Computed values

* fluorite NpO2: DFT-r2SCAN (remark: doubtful) polycrystalline longitudinal elastic wave velocity v_l 5.224 km s⁻¹, transverse acoustic velocity v_T in polycrystalline form 2.488 km s⁻¹, Debye temperature Θ_D from the average sound velocity 351.4 K
* Mn2MoS2Se4 [P3m1]: rVV10 formation energy from the elements -0.50 eV/atom
* Sr2WAgO6 [#12], uniaxial strain ∥ [001]: +3.6%: AM05 DOS near E_F (about ±0.2 eV) 0.343 states/eV per atom
* W3Ni [Pm-3n], on the lattice of Cr3Ni: DFT-PBEsol DOS near E_F (about ±0.2 eV) 0.645 states/eV per atom, largest atomic spin magnetic moment 0.000 Bohr magnetons
* Ga3AsBi2 [#123]: DFT-PBEsol lowest q = 0 optical phonon frequency ν_opt (minus sign if imaginary) 19.40 1/cm
* Sc2Mn4SiGeC2 [#38], sheared by +6.75% between the [100] and [001] axes: v2-sregTM DOS near E_F (about ±0.2 eV) 0.498 states/eV per atom, near-E_F spin polarization -0.52 %, largest atomic spin magnetic moment 1.727 Bohr magnetons
* Al3GaP4S12Se4 [P1], +1% biaxial strain in the (001) plane, other dimensions held: DFT-PBEsol hole effective mass m_h* harmonically averaged over directions 0.819 m_0, strain energy E_s 0.721 meV atom⁻¹, half-trace of the in-plane stress tensor (compression negative) 0.593 GPa
* MoRh2Al3 [#123]: DFT-PBEsol average volume per atom 13.7 Å³ per atom